Simulation summary

When the band of the umbrella of SiH3 bonded to Si (mixed with the umbrella of SiH3 bonded to Ge; one mode per cell) at the reacting site after the step Si2H6(g) → SiH3* + SiH3* (at the two atoms of one dimer (bare Si and bare Ge)) on (001) face of silicon (2×1 structure, rest of the surface covered with H) (2.4 nm² cell) is calculated with r2SCAN+rVV10 (remark: the product may have lower forms), the relative weight of the specified vibration in the band is 76 %.

We ran PBEsol on r2SCAN geometries on the C PKA in carbon (Fd-3m) (bonded to 4 C, 184-atom cell at 0 K, kicked about 3° off [111], 3° from pointing at a bonded neighbour, on a line that passes 0.1 Å from the C atom 1.5 Å ahead, one trajectory after a recoil of 35.7 eV) (remark: not checked against measurements; run without spin, though a magnetic state lies lower) and found that its stored defect energy after relaxation is 15.93 eV.

When N adsorbed on Si-terminated TaSi2(10-12) (1.0 N atoms/nm², most stable site) is calculated with rev-vdW-DF2, the smallest of the three nitrogen vibration frequencies in the rigid-lattice approximation is 359 cm⁻¹, the wavenumber ν̃ of the second highest of three localised nitrogen vibrations in a static lattice is 440 cm⁻¹ and the frequency ν of the stiffest of the three localized N modes with the host held fixed is 692 cm⁻¹.

When an ordered monolayer of the thiol C2H6S (R-SH → RS* + ½ H2, R = ethyl) on clean TiN(100) (3.2 molecules per nm², 2 per cell) is calculated with r2SCAN+rVV10 on rev-vdW-DF2 geometries (remark: not checked against measurements), the SAM formation energy per molecule vs the unfunctionalized surface and gas-phase precursor (negative if exothermic) is -1.40 eV and the φ (uncoated substrate) is 2.79 eV.